ZrSe (P63/mmc, no. 194) / PBEsol / incompressibility: 131 GPa
Cs2CaCu2S4 (C2/m, no. 12) / r2SCAN+SOC / formation enthalpy: -1.1 eV atom⁻¹